Simulation summary

Calculations on orthorhombic AlCu₆Li (space group Amm2, #38) with r²SCAN yield a lattice constant a of 4.194 Å, a lattice constant b of 5.117 Å, a lattice constant c of 8.845 Å, a density of 7.265 g/cm³, a mean distance to the nearest neighbour of 2.537 Å and a mean distance from Li to its 12 nearest neighbours of 2.564 Å. With SCAN+rVV10, we obtain for a neutral Pd interstitial in HfPdSi (space group Pnma) (24-atom cell, from the pure elements) (remark: doubtful: it includes the strain energy of another functional's geometry) a formation energy of 3.69 eV.